DFT results

At the DFT (LDA) level, wurtzite AlN alloyed with Zn and Hf at 16.7% and 16.7% of the cation sites, respectively ((0001) film at +1% biaxial strain, one quasi-random Al32Zn8Hf8N48 cell, uniform polarization reversal through the layered hexagonal structure) (remark: not checked against measurements) shows a transition-state energy for polarization switching, relative to the initial polar state of 227.7 meV per formula unit, a ΔE(reversed − initial), same dopant site occupancy of -8.1 meV per formula unit and a spontaneous polarization Ps (half the switched charge along c) of 114.9 μC/cm².
According to DFT-PBEsol, polar orthorhombic ZrO2 (space group Pca2_1) with 6.25% of the cations replaced by Mg and 6.25% by Mo (stress-free, one quasi-random Zr28Mg2Mo2O64 cell, uniform polarization reversal with oxygen crossing the cation planes, through Pbcm) (remark: not checked against measurements) has a transition-state energy for polarization switching, relative to the initial polar state of 115.7 meV per formula unit, a ΔE(reversed − initial), same dopant site occupancy of 3.4 meV per formula unit and a spontaneous polarization Ps (half the switched charge along c) of 68.3 μC/cm².